DFT results

We ran r2SCAN+rVV10 on Pt_Hg in cinnabar-type mercury(II) selenide (1 in 12) and found that its lattice constant a is 4.226 Å, its lattice constant c is 9.839 Å, its mean distance from the doped site to its 2 nearest neighbours is 2.468 Å and its change in volume per atom is -3.339 %. When In_Mg in cubic Cu4PtMg in F-43m, No. 216 (1 in 4) is calculated with r2SCAN, the lattice constant a is 6.813 Å, the mean distance from the doped site to its 16 nearest neighbours is 2.872 Å and the change in volume per atom is 0.795 %.